Nb2Pt9Au [P4/mmm], neutral vacant Pt site (Va_Pt) (site 4 of 4), 24 atoms per supercell; r2SCAN meta-GGA; density of electronic states g(E) within roughly 0.4 eV on either side of the Fermi level: 0.474 states/eV per atom
TaNbAsP [P1]; HSE06 hybrid DFT; theoretical electronic gap between occupied and empty levels: 0.000 eV
Sc2Pd2Sn [R-3m], (0001) face, 4.9-Å-thick slab; r2SCAN meta-GGA; surface energy γ: 1.3 J/m^2
Ti3Nb3Al10 [Cmmm], neutral vacant Al site (Va_Al) (next to 6 Al, 2 Nb and 4 Ti), 32 atoms per supercell; DFT-LDA; density of electronic states g(E) within roughly 0.4 eV on either side of the Fermi level: 0.608 states/eV per atom
Ag2CdSiS3Se [Cm]; MS0; electron band mass: 0.20 m0
InGa3Al2P6 [C2], (100) surface, 17.6 Å film; BEEF-vdW; electron affinity χ: 4.4 eV
L21-TiNi2Al; r²SCAN+rVV10; V/N: 12 Å³/atom
Cu3GeO4, (010)-oriented film, ca. 11 Å thick, in the ordered crystal's own setting, outermost O sites occupied by Se; DFT (PBEsol); theoretical E_g: 0.0 eV